| compound | method | energy change from the start [eV] |
|---|---|---|
| Si: silicon with 2 P added and 3 Si removed, in charge state +1, structure 2925be | PBEsol | -0.86 |